First-principles data

gaseous RuF3(NH2), name: amidotrifluororuthenium | ωB97M-V//ωB97X-D3(BJ) (remark: a ground state's spin is unsure) | change in the anion's energy on relaxing from the neutral's geometry: -0.14 eV
YCl<sub>2</sub>(NH<sub>3</sub>)⁻ + Cl dissociation channel of electron attachment to an isolated YCl<sub>3</sub>(NH<sub>3</sub>) molecule | r2SCAN-D4//ωB97X-D3(BJ) (remark: not checked against measurements) | thermochemical threshold energy at 0 K: 4.91 eV
gaseous CrO2HEt, name: ethylhydridodioxochromium | ωB97M-V//ωB97X-D3(BJ) | Cr 3d share of the extra electron's orbital in the rearranged anion: 76 % | O 2p share of the extra electron's orbital in the rearranged anion: 15 % | share of the extra electron's orbital in the rearranged anion that lies outside the free atoms' occupied shells: 5 % | root-mean-square radius of the extra electron's orbital in the rearranged anion: 1.1 Å
3C-SiC (F-43m), Hf on C's site, charge +2, Hf relaxed off the site, like an interstitial beside a vacancy, no free-carrier scattering | r2SCAN + T-matrix and Boltzmann transport (remark: this method missed its lab check on dopants that give free carriers; the defect's scattering is probably a little low; may not be converged in the phonon mesh; rough, as it's largely extrapolated to long waves) | lattice thermal conductivity at 300 K (1e21 defects/cm³): 35.0 W/(m K)
gaseous SF4, name: sulfur tetrafluoride | B2GP-PLYP-D3(BJ)//ωB97X-D3(BJ) (remark: not checked against measurements) | vertical ionization energy: 12.84 eV | anion vertical detachment energy: 4.16 eV
gaseous GaF(NH2), name: amidofluorogallium | ωB97M-V//ωB97X-D3(BJ) (remark: not checked against measurements) | vertical ionization energy: 9.13 eV | adiabatic ionization energy: 7.84 eV | vertical electron affinity: 1.65 eV | adiabatic electron affinity: 2.12 eV | anion vertical detachment energy: 2.49 eV
gaseous GeH(SiH3), name: hydrido(silyl)germanium | binary-encounter-Bethe (BEB) theory on Hartree-Fock orbitals with an ωB97M-V threshold (remark: not checked against measurements) | total electron-impact ionization cross section at 10 eV: 0.386 Å² | total electron-impact ionization cross section at 12 eV: 1.16 Å² | total electron-impact ionization cross section at 15 eV: 2.71 Å² | total electron-impact ionization cross section at 20 eV: 5.01 Å² | total electron-impact ionization cross section at 30 eV: 7.82 Å² | total electron-impact ionization cross section at 50 eV: 9.20 Å²
the aqueous cleavage of the Si-O bond of Si(OH)2-O in the ring Si(OH)2O(Si(OH)2O)2 (a cluster model of strained SiO2) by HF2⁻, 3 further explicit waters, etchant at 1 mol/L, associative path | ωB97M-V/SMD//B3LYP-D4 (remark: this method missed its lab check) | gas-phase electronic part of the Gibbs energy barrier at 25 °C: -10.0 kJ/mol | continuum solvation part of the Gibbs energy barrier at 25 °C: 60.3 kJ/mol | zero-point part of the Gibbs energy barrier at 25 °C: -3.7 kJ/mol | thermal enthalpy part of the Gibbs energy barrier at 25 °C: -1.8 kJ/mol | entropic (-TΔS) part of the Gibbs energy barrier at 25 °C: 3.7 kJ/mol
Pca21 La:HfO<sub>2</sub> (6.25% La on the cation sublattice, 1.56% compensating V_O on the O sublattice, dopants filling adjacent (001) cation planes in sequence), stress-free, Hf30La2O63 cell, uniform polarization reversal with the polar and spacer layers swapping roles | PBEsol (remark: not checked against measurements) | switching barrier: 81.4 meV per formula unit | energy of the reversed state relative to the start, with the dopants left in place: 13.4 meV per formula unit | spontaneous polarization (half the charge switched along c): 49.4 μC/cm²
Al(CH<sub>3</sub>)<sub>2</sub>F* dissociation to Al(CH<sub>3</sub>)<sub>2</sub>* + F* at the (111) surface of molybdenum | harmonic transition-state theory on rev-vdW-DF2 (remark: this method missed its lab check on barriers) | log10 of the forward rate constant in s⁻¹ (200 °C): 5.0 | log10 of the forward rate constant in s⁻¹ (300 °C): 6.4 | log10 of the forward rate constant in s⁻¹ (400 °C): 7.4 | log10 of the backward rate constant in s⁻¹ (300 °C, per site at unit coverages): 10.6 | log10 of the reaction probability per collision from the gas (300 °C): 0.0
breaking of the Si–Br bond in SiH<sub>3</sub>-Br by aqueous OH⁻, 3 further explicit waters, etchant at 1 mol/L, direct path with no adduct | PBE0-D3(BJ)/SMD//B3LYP-D4 (remark: this method missed its lab check; rough, as its top isn't a saddle) | Gibbs energy barrier at 25 °C (largest rise from the reactants or any minimum reached first): 31.4 kJ/mol | log10 of the Eyring rate per bond in s⁻¹ (25 °C, 1 mol/L of etchant): 7.3
alpha-quartz SiO2 (P3221), interstitial Au, in the lowest form on its migration path | HSE06 (remark: a rival form or path lies close; not checked against measurements) | relaxation volume (charge -1, Fermi level at the valence band top): 45.5 Å³ | relaxation volume (charge -1, Fermi level at the conduction band bottom): 28.7 Å³